| Crystal | Symmetry | System | Theory | Result |
|---|---|---|---|---|
| monoclinic Fe3CoB4 | Pm | +2% uniaxial strain along [001], other dimensions held | PET-OMat-S (machine-learned potential) | E_strained − E_unstrained 3.498 meV/atom; axial stress under uniaxial loading (tensile positive) 6.929 GPa |
| monoclinic TaNb3As2P2 | Cm | -2% biaxial strain in the (001) plane | PET-OMat-S (machine-learned potential) | E_strained − E_unstrained 11.08 meV/atom; mean in-plane stress (negative in compression) -5.381 GPa |
| rhombohedral In5GaAlN7 | R3m | +1.2% biaxial strain in the (0001) plane | MACE-MPA-0 (machine-learned potential) | E_strained − E_unstrained 3.187 meV/atom; mean in-plane stress (negative in compression) 2.848 GPa |
| BeGeCTe | I212121 | +3% biaxial strain in the (010) plane | PET-MAD-S 1.6 (machine-learned potential) | E_strained − E_unstrained 12.72 meV/atom; mean in-plane stress (negative in compression) 3.861 GPa |